DFT results

* germanium dangling bond back-bonded to three germanium atoms near the interface of GeO2 with Ge(001), 0.9 Å into the Ge from interface 1, total charge 0, reaction: among the atoms of Ge• + NH3, a step that breaks Ge-Ge and N-H and forms Ge-H and Ge-N: r2SCAN+rVV10 (remark: one path at one site in one model; a more direct path may be much lower; may include a change elsewhere in the stack; more than one step, with one saddle converged; not checked against measurements) forward activation energy 2.35 eV
* a Si dangling bond (backed by three O) near the interface of SiO2 on Si0.75Ge0.25(110) strained to Si, 4.3 Å into the amorphous SiO2 from interface 2, total charge 0, reaction: Si-Cl + H2O → Si-OH + HCl: HISS (remark: one path at one site in one model; an end point may not be fully relaxed; the path dips below its start; not checked against measurements) forward activation energy 1.01 eV, ΔE_rxn 0.45 eV
* regular Si-N bond near the interface of nitrided SiO2 on the polar faces of 4H-SiC, 1.2 Å into the 4H-SiC from interface 2, the C face, (000-1), of 4H-SiC against nitrided SiO2, total charge 0, reaction: among the atoms of Si-N + H2O, a step that breaks O-H and forms N-H and Si-O: DFT-r2SCAN (remark: one path at one site in one model; a more direct path may be much lower; not checked against measurements) forward activation energy 0.45 eV, backward barrier 0.31 eV